PET-OMat-S (machine-learned potential) gives thiospinel NiCo2S4 (-1.5% [001] uniaxial strain) a strain energy Es of 1.301 meV per atom and a uniaxial tensile stress (negative in compression) of -1.865 GPa.
EAM (force field) predicts that AgNi2Al in #156 (under biaxial strain of -3.6% in the (10-10) plane, other dimensions fixed) has a strain energy Es of 29.63 meV per atom and an average in-plane normal stress (+ tensile, − compressive) of -9.771 GPa.
PET-OMat-S (machine-learned potential) predicts that ordered Sc0.5Ga0.5N in #166 (under biaxial strain of +1% in the (10-10) plane, other dimensions fixed) has a strain energy Es of 3.156 meV per atom and an average in-plane normal stress (+ tensile, − compressive) of 4.595 GPa.
PET-MAD-S 1.6 (machine-learned potential) predicts that ZrWO5 in #6 (-1.5% (100) biaxial strain) has a strain energy Es of 4.737 meV per atom and an average in-plane normal stress (+ tensile, − compressive) of -3.832 GPa.